Calculated properties

At the MACE-MPA-0 (machine-learned potential) level, BaNiSnSb (#63) shows a mean atomic volume of 26.5 Å^3/atom. According to HISS, HfTa2Nb2 (#2) has a theoretical band gap Eg of 0.00 eV. At the DFT-HSE06 level, VIr3 (#194) shows a ΔHf of -0.61 eV/atom. At the PET-OMat-S (machine-learned potential) level, V2PtSi2 (#71) shows a ΔHf of -0.49 eV/atom. At the PET-OMAD-S (machine-learned potential) level, LaPd2Sb (#166) shows a modulus of rigidity (Hill average) of 27.52 GPa, an E_Hill of 74.83 GPa, a C11 of 150.2 GPa, a C12 of 76.41 GPa, a C13 of 64.29 GPa and a C33 of 105.5 GPa. At the PET-MAD-S 1.6 (machine-learned potential) level, NaSnAs (P3m1) shows a lowest Γ-point phonon frequency excluding acoustic modes (imaginary reported as negative) of 99.20 1/cm, a directionally averaged lattice thermal conductivity κL at 300 K of 2.786 W/mK, an in-plane (⊥ c) lattice thermal conductivity at 300 K of 3.444 W/mK, a κL along the c axis at 300 K of 1.471 W/mK and a κl,avg (300 K, no isotope scattering) of 2.821 W/mK. At the r²SCAN-L level, VFeIrPt (#47) (remark: doubtful) shows a DOS within ~0.2 eV of EF of 0.570 states/eV per atom, an avg. Fermi velocity vF of 3.473 10⁵ m/s, a spin polarization near EF of -64.01 % and a maximum site-projected spin moment of 2.753 μB. At the SevenNet-l3i5 (machine-learned potential) level, Ca2PF (Pmmn) shows a ΔHf of -2.15 eV/atom. At the DFT-r2SCAN level, In2Ga4NP4As (#1) (remark: without LO-TO splitting) shows a highest phonon wavenumber at q = 0 (without LO–TO splitting) of 542 1/cm. At the DFT-PBEsol level, Al6PAs5 (#115) (at 4 gigapascals) (remark: without LO-TO splitting) shows a highest phonon wavenumber at q = 0 (without LO–TO splitting) of 449 1/cm. According to DFT-PBEsol, Sn3Ge2CPb2 (#160) has a bulk elastic modulus of 45 GPa. At the DFT (LDA) level, ordered Cd0.5Hg0.25Zn0.25Se (#8) (+1.6% equibiaxial strain in (001), other strain components zero) shows a theoretical band gap Eg of 0.00 eV. At the DFT-r2SCAN level, La4PtIn3 (Pmm2) shows a DOS within ~0.2 eV of EF of 0.833 states/eV per atom. At the r²SCAN+rVV10 level, TiIrCu (#107) (in the TiNiCu lattice) shows a DOS within ~0.2 eV of EF of 0.229 states/eV per atom and an avg. Fermi velocity vF of 3.216 10⁵ m/s. At the DFT-PBEsol level, MgGaAsO (#29) shows a mean atomic volume of 16.8 Å^3/atom. At the DFT-r2SCAN level, PtAg5 (#189) shows a mean atomic volume of 16.9 Å^3/atom.